Q: What does DFT-r2SCAN give for ZrTiNi$_2$Ge$_4$ (P4mm)?
A: The volume is 15.3 Å³ per atom.

Task: estimate the DFT (LDA) result for CsGaCdBr$_6$ (P312).
Answer: volume 34.4 Å³ per atom